Computed values

| crystal | space group | method | result |
|---|---|---|---|
| Mg2MnSnO6 | R3 | r2SCAN+U | magnitude of the Mn spin magnetic moment with spin-orbit coupling 2.66 μB; net μ<sub>spin</sub> (SOC) 3.00 μB per formula unit |
| monoclinic Ra<sub>2</sub>YbAg<sub>5</sub>S<sub>6</sub> | C2/m | DFT-r2SCAN | magnitude of the Yb spin magnetic moment with spin-orbit coupling 0.51 μB; net μ<sub>spin</sub> (SOC) 0.67 μB per formula unit |
| Np3As4 | I-43d | DFT-r2SCAN | magnitude of the Np spin magnetic moment with spin-orbit coupling 3.22 μB |
| Tl2W3MoO12 | C2/m | r2SCAN+U | magnitude of the Mo spin magnetic moment with spin-orbit coupling 1.06 μB; net μ<sub>spin</sub> (SOC) 1.99 μB per formula unit |